gaseous NF2Cl (name: chlorodifluoroamine) was studied in B2GP-PLYP-D3(BJ)//ωB97X-D3(BJ) (remark: not checked against measurements), where its first adiabatic ionization energy equals 11.19 eV, its adiabatic EA with the anion optimized to a complex of weakly interacting fragments equals 2.36 eV and its anion vertical detachment energy (anion consists of loosely bound fragments) equals 3.64 eV.
polar orthorhombic (Pca21) HfO2 with Lu on 6.25% of the cation sites and Ta on 6.25% of the cation sites (stress-free, one quasi-random Hf28Lu2Ta2O64 cell, single domain, axis 1 the long one and 3 along the polarization as counted from fluorite) was studied in r2SCAN meta-GGA (remark: not checked against measurements), where its elastic stiffness coefficient c44 (Voigt notation) equals 95 GPa, its elastic stiffness coefficient c55 (Voigt notation) equals 91 GPa and its elastic stiffness coefficient c66 (Voigt notation) equals 133 GPa.